Calculated properties

- Ga2NbTa2 [P4/mbm, No. 127], point defect Ti_Ta, on 1 of 12 sublattice sites: DFT-HSE06 density of states within about 0.4 eV of the Fermi level 0.308 states/eV per atom
- HfInSe2 [R3m], neutral Hf vacancy, 28-atom cell: TASK density of states within about 0.4 eV of the Fermi level 0.224 states/eV per atom